First-principles data

Calculations on an O atom (bonded to 3 In; 3.56 Å from the defect) at an O vacancy (charge +2; the missing O was bonded to 1 In, 1 Ga and 2 Zn; nearest metals In at 2.3 Å, Zn at 2.4 Å, Zn at 2.5 Å, Ga at 2.8 Å and Zn at 3.4 Å) in amorphous InGaZnO4 of low density (5.24 g/cm³) with HSE06 on r2SCAN geometries (remark: such values missed their lab check; a learned potential made the glass) yield a ¹⁷O quadrupole coupling C_Q (eQV_zz/h) of 6.93 MHz.